First-principles data

Calculations on InNi₄Ho [F4̄3m, no. 216] with r2SCAN meta-GGA (remark: 4f moments left out) yield a net magnetic moment μ of 0.0 μB/atom.

Calculations on GaInAuAgO₄ [P2₁/m, no. 11] with HSE06 hybrid DFT yield a net magnetic moment μ of 0.0 μB/atom.

Calculations on Zn₃MgLi₄N₄ [P4̄3m, no. 215] with r2SCAN meta-GGA yield a net magnetic moment μ of 0.0 μB/atom.

With OFR2, we obtain for Pd3PtSb4 [P2/m] a net magnetic moment μ of 0.0 μB/atom.

With r2SCAN meta-GGA, we obtain for PbCu₃TaHf₃ [I4/mmm, no. 139] a net magnetic moment μ of 0.0 μB/atom.

With r2SCAN meta-GGA, we obtain for WSc₆N₈ [Fm3̄m, no. 225] a net magnetic moment μ of 0.0 μB/atom.

With GGA-PBEsol, we obtain for InCuIr₂Hf₃Sb₂ [Imm2, no. 44] a net magnetic moment μ of 0.0 μB/atom.

Calculations on CoZr₄As₆O₂₄ [R3̄, no. 148] with r²SCAN+U (remark: the magnetic order is undecided) yield a net magnetic moment μ of 0.1 μB/atom.

Calculations on NiYF₅ [C2/c, no. 15] with r2SCAN meta-GGA yield a net magnetic moment μ of 0.0 μB/atom.

With r2SCAN meta-GGA, we obtain for Nb₂HfBa₂Tl₂O₁₀ [Cmcm, no. 63] a net magnetic moment μ of 0.0 μB/atom.

With r2SCAN meta-GGA, we obtain for GaAlSe3 [Cm] a net magnetic moment μ of 0.0 μB/atom.

With HSE06 hybrid DFT, we obtain for BaGeSiO₅ [P2₁2₁2₁, no. 19] a net magnetic moment μ of 0.0 μB/atom.

With HSE06 hybrid DFT, we obtain for yttrium scandate [P6₃cm, no. 185] a net magnetic moment μ of 0.0 μB/atom.

With r2SCAN meta-GGA, we obtain for Ca₆Zr₇TcB₁₄O₄₂ [P1, no. 1] (remark: the magnetic order is undecided) a net magnetic moment μ of 0.0 μB/atom.

With r2SCAN meta-GGA, we obtain for SnIn₂Ti₃ [P4/mmm, no. 123] a net magnetic moment μ of 0.0 μB/atom.

Calculations on TiLu₂O₅ [Cmcm, no. 63] with r²SCAN+rVV10 yield a net magnetic moment μ of 0.0 μB/atom.

With r²SCAN+rVV10, we obtain for Hf₂Pa₂Ba₂N₇ [P4̄m2, no. 115] (remark: the magnetic order is undecided) a net magnetic moment μ of 0.1 μB/atom.

With r2SCAN meta-GGA, we obtain for CoTi2Se4 [C2/m] a net magnetic moment μ of 0.0 μB/atom.

Calculations on niobium tribromide [Pmmn, no. 59] with r²SCAN+rVV10 yield a net magnetic moment μ of 0.0 μB/atom.

Calculations on Ti5TaBi2 [P4/mmm] with r2SCAN meta-GGA yield a net magnetic moment μ of 0.0 μB/atom.

Calculations on Sn₃O₄F₄ [P2₁/c, no. 14] with r²SCAN+rVV10 yield a net magnetic moment μ of 0.0 μB/atom.

With r2SCAN meta-GGA, we obtain for silica [C2/m, no. 12] a net magnetic moment μ of 0.0 μB/atom.

Calculations on Ge17Se2 [P-3m1] with r²SCAN+rVV10 yield a net magnetic moment μ of 0.0 μB/atom.

Calculations on CoIr14Ga15Al [R3m] with r2SCAN meta-GGA (remark: the magnetic order is undecided) yield a net magnetic moment μ of 0.0 μB/atom.

With r2SCAN meta-GGA, we obtain for Ti2TcAl [Cmcm] a net magnetic moment μ of 0.0 μB/atom.

Calculations on Ru3IrSi4 [R3] with r2SCAN meta-GGA (remark: the magnetic order is undecided) yield a net magnetic moment μ of 0.1 μB/atom.

With r2SCAN meta-GGA, we obtain for sodium orthoniobate [I4̄3m, no. 217] a net magnetic moment μ of 0.0 μB/atom.

Calculations on GaInMg₈Li₂O₁₂ [C2/m, no. 12] with r²SCAN+rVV10 yield a net magnetic moment μ of 0.0 μB/atom.

Calculations on Mg2As2O7 [P21/c] with r2SCAN meta-GGA yield a net magnetic moment μ of 0.0 μB/atom.

With r2SCAN meta-GGA, we obtain for In₃Cd₂Cu₃Si₄S₁₆ [P4̄, no. 81] a net magnetic moment μ of 0.0 μB/atom.

With r2SCAN meta-GGA, we obtain for Ti₂TaC₂Bi [P6₃/mmc, no. 194] a net magnetic moment μ of 0.0 μB/atom.

With r²SCAN+U, we obtain for Mo₁₆NiMg₇O₃₂ [Cmm2, no. 35] (remark: the magnetic order is undecided) a net magnetic moment μ of 0.0 μB/atom.